Q: What does CCSD(T)//ωB97X-D3(BJ) give for the gas-phase dissociative electron attachment e⁻ + GaH2(NHtBu) → GaH(NHtBu) + H⁻ (remark: not checked against measurements)?
A: The thermochemical threshold energy at 0 K is 2.77 eV.

Q: What does r2SCAN-D4//ωB97X-D3(BJ) give for the CO⁺ + NH + 2e⁻ channel in electron ionization of gas-phase HNCO (parent molecule: isocyanic acid)?
A: The thermochemical threshold energy at 0 K is 17.90 eV.

Q: What does r2SCAN-D4//ωB97X-D3(BJ) give for the gas-phase dissociative ionization e⁻ + Zn(tBu) → Zn⁺ + tBu + 2 e⁻ (remark: not checked against measurements)?
A: The thermochemical threshold energy at 0 K is 9.70 eV.

Q: What does B2GP-PLYP-D3(BJ)//ωB97X-D3(BJ) give for the gas-phase EI fragmentation pathway TaF₃Cl + e⁻ → TaF₂Cl + F⁺ + 2e⁻ (remark: not checked against measurements)?
A: The thermochemical threshold energy at 0 K is 23.13 eV.

Q: What does CCSD(T)//ωB97X-D3(BJ) give for the gas-phase dissociative electron attachment e⁻ + InH(OMe)2 → InH(OMe) + OCH3⁻ (remark: not checked against measurements)?
A: The thermochemical threshold energy at 0 K is 1.69 eV.

Task: estimate the B2GP-PLYP-D3(BJ)//ωB97X-D3(BJ) result for the gas-phase dissociative ionization e⁻ + Zr(SH)4 → Zr(SH)3⁺ + SH + 2 e⁻ (remark: not checked against measurements).
Answer: thermochemical threshold energy at 0 K 10.83 eV

Q: What does B2GP-PLYP-D3(BJ)//ωB97X-D3(BJ) give for the gas-phase dissociative ionization e⁻ + Ga(NEtMe)3 → Ga(NEtMe)2 + NEtMe⁺ (rearranged) + 2 e⁻ (remark: not checked against measurements)?
A: The thermochemical threshold energy at 0 K is 8.36 eV.

Q: What does PBE0-D3(BJ)//ωB97X-D3(BJ) give for the gas-phase ion-pair formation e⁻ + InMe2(CH2tBu) → InMe(CH2tBu)⁺ + CH3⁻ + e⁻ (remark: not checked against measurements)?
A: The thermochemical threshold energy at 0 K is 8.18 eV.

Task: estimate the B2GP-PLYP-D3(BJ)//ωB97X-D3(BJ) result for the gas-phase dissociative ionization e⁻ + SiMe3(O2CH) → SiMe2(O2CH) + CH3⁺ + 2 e⁻ (remark: not checked against measurements).
Answer: thermochemical threshold energy at 0 K 13.69 eV

Q: What does CCSD(T)//ωB97X-D3(BJ) give for the gas-phase dissociative ionization e⁻ + GeMe3(SiH3) → GeMe3 + SiH3⁺ + 2 e⁻ (remark: not checked against measurements)?
A: The thermochemical threshold energy at 0 K is 11.27 eV.

Task: estimate the ωB97M-V//ωB97X-D3(BJ) result for the gas-phase dissociative electron attachment e⁻ + ZrCp(NMe2)2 → Zr(NMe2)2 + Cp⁻ (remark: not checked against measurements; a ground state's spin is unsure; spin-contaminated).
Answer: thermochemical threshold energy at 0 K 2.72 eV

Task: estimate the B2GP-PLYP-D3(BJ)//ωB97X-D3(BJ) result for the gas-phase ion-pair formation e⁻ + AlH2(hmds) → AlH2⁺ + hmds⁻ + e⁻ (hmds: bis(trimethylsilyl)amido) (remark: not checked against measurements).
Answer: thermochemical threshold energy at 0 K 9.29 eV

Task: estimate the ωB97M-V//ωB97X-D3(BJ) result for dissociative electron capture by Mo(PF₃)₄ in the gas phase giving Mo(PF₃)₃ + PF₃⁻ (remark: not checked against measurements).
Answer: thermochemical threshold energy at 0 K 1.81 eV

Q: What does B2GP-PLYP-D3(BJ)//ωB97X-D3(BJ) give for the ionizing electron–In(O)H collision yielding an InO cation made of loosely bound fragments, neutral H and 2 free electrons in the gas phase (remark: not checked against measurements)?
A: The thermochemical threshold energy at 0 K is 11.33 eV.

Q: What does PBE0-D3(BJ)//ωB97X-D3(BJ) give for the gas-phase dissociative electron attachment e⁻ + PH2(SMe) → PH(SMe)⁻ + H (remark: not checked against measurements)?
A: The thermochemical threshold energy at 0 K is 1.79 eV.

Q: What does ωB97M-V//ωB97X-D3(BJ) give for the gas-phase electron-impact dissociative ionization Ru(CO)₂ + e⁻ → CO⁺ + Ru(CO) + 2e⁻ (remark: not checked against measurements)?
A: The thermochemical threshold energy at 0 K is 15.74 eV.

Task: estimate the ωB97M-V//ωB97X-D3(BJ) result for the electron-impact fragmentation of ReO₂(OH) gas into the positive ion ReO₂⁺ and the negative ion OH⁻ (remark: not checked against measurements; a ground state's spin is unsure).
Answer: thermochemical threshold energy at 0 K 12.88 eV

Task: estimate the ωB97M-V//ωB97X-D3(BJ) result for the gas-phase dissociative electron attachment e⁻ + MnMe(CO) → MnMe⁻ + CO (remark: not checked against measurements; a structure keeps a stray imaginary mode).
Answer: thermochemical threshold energy at 0 K -0.25 eV

Q: What does CCSD(T)//ωB97X-D3(BJ) give for the formation of the Al(OH₂)⁺/H⁻ ion pair in electron collisions with free AlH(OH₂) molecules (remark: not checked against measurements; a structure keeps a stray imaginary mode)?
A: The thermochemical threshold energy at 0 K is 7.48 eV.

Q: What does PBE0-D3(BJ)//ωB97X-D3(BJ) give for the gas-phase dissociative ionization e⁻ + InBr3(NCMe) → InBr2(NCMe) + Br⁺ + 2 e⁻ (NCMe: acetonitrile) (remark: not checked against measurements)?
A: The thermochemical threshold energy at 0 K is 15.13 eV.

Q: What does B2GP-PLYP-D3(BJ)//ωB97X-D3(BJ) give for the reaction SiFClBr₂(g) + e⁻ → SiFBr₂(g) + Cl⁻(g) (remark: not checked against measurements)?
A: The thermochemical threshold energy at 0 K is 1.09 eV.

Q: What does CCSD(T)//ωB97X-D3(BJ) give for the gas-phase dissociative ionization e⁻ + AlHMe → AlMe⁺ + H + 2 e⁻ (remark: not checked against measurements)?
A: The thermochemical threshold energy at 0 K is 9.78 eV.

Task: estimate the B2GP-PLYP-D3(BJ)//ωB97X-D3(BJ) result for the formation of the HONO⁺/O⁻ ion pair in electron collisions with free HNO₃ molecules (parent molecule: nitric acid) (remark: not checked against measurements).
Answer: thermochemical threshold energy at 0 K 12.51 eV

Q: What does B2GP-PLYP-D3(BJ)//ωB97X-D3(BJ) give for the gas-phase dissociative electron attachment e⁻ + Hf(NH2)(NMe2)3 → Hf(NMe2)3⁻ + NH2 (remark: not checked against measurements)?
A: The thermochemical threshold energy at 0 K is 4.42 eV.

Q: What does PBE0-D3(BJ)//ωB97X-D3(BJ) give for the gas-phase dissociative ionization e⁻ + AlMe2(SMe) → AlMe(SMe) + CH3⁺ + 2 e⁻ (remark: not checked against measurements)?
A: The thermochemical threshold energy at 0 K is 13.33 eV.

Q: What does r2SCAN-D4//ωB97X-D3(BJ) give for the gas-phase dissociative electron attachment e⁻ + InH3(NMe3) → InH2(NMe3)⁻ + H (remark: not checked against measurements)?
A: The thermochemical threshold energy at 0 K is 2.24 eV.

Q: What does r2SCAN-D4//ωB97X-D3(BJ) give for the gas-phase dissociative electron attachment e⁻ + SiCpH3 → SiH3 + Cp⁻ (remark: not checked against measurements)?
A: The thermochemical threshold energy at 0 K is 1.02 eV.

Task: estimate the PBE0-D3(BJ)//ωB97X-D3(BJ) result for the gas-phase dissociative electron attachment e⁻ + tBuSH → tBu⁻ + SH (parent molecule: tert-butanethiol) (remark: not checked against measurements).
Answer: thermochemical threshold energy at 0 K 3.14 eV

Q: What does r2SCAN-D4//ωB97X-D3(BJ) give for the gas-phase dissociative electron attachment e⁻ + GeH3(iPr) → GeH2(iPr)⁻ + H (remark: not checked against measurements)?
A: The thermochemical threshold energy at 0 K is 2.01 eV.

Q: What does PBE0-D3(BJ)//ωB97X-D3(BJ) give for the gas-phase EI fragmentation pathway IrH(CO)₄ + e⁻ → Ir(CO)₄ + H⁺ + 2e⁻ (remark: not checked against measurements)?
A: The thermochemical threshold energy at 0 K is 16.64 eV.

Task: estimate the B2GP-PLYP-D3(BJ)//ωB97X-D3(BJ) result for the gas-phase dissociative ionization e⁻ + Ru(MeCp)H → RuH + MeCp⁺ + 2 e⁻ (remark: not checked against measurements; a ground state's spin is unsure).
Answer: thermochemical threshold energy at 0 K 11.97 eV

Q: What does B2GP-PLYP-D3(BJ)//ωB97X-D3(BJ) give for the gas-phase ion-pair formation e⁻ + TMCTS → C4H15O4Si4⁺ (SMILES C[Si]1O[SiH](C)O[SiH](C)O[SiH](C)O1) + H⁻ + e⁻ (parent molecule: 2,4,6,8-tetramethylcyclotetrasiloxane) (remark: not checked against measurements)?
A: The thermochemical threshold energy at 0 K is 9.17 eV.